Task: estimate the PBEsol on r²SCAN geometries result for interstitial B at the I2 stacking fault on (0001) in Os [P63/mmc] (remark: not checked against measurements).
Answer: defect–fault interaction energy at the energetically preferred fault site, negative if attractive -1.758 eV

Q: What does r²SCAN+rVV10 give for the reaction RuCp2 → C10H9Ru* + H* (by C-H scission; RuCp2 = bis(cyclopentadienyl)ruthenium) at a full inhibitor layer of aniline (bound by aniline → C6H6N* + ½ H2; 1.9 per nm²) on bare Ru(0001) surface (1.57 nm² cell)?
A: The reacting C–H bond distance at the saddle point is 1.45 angstrom, the reacting H–Ru bond distance at the saddle point is 1.68 angstrom and the reacting C–Ru bond distance at the saddle point is 2.13 angstrom.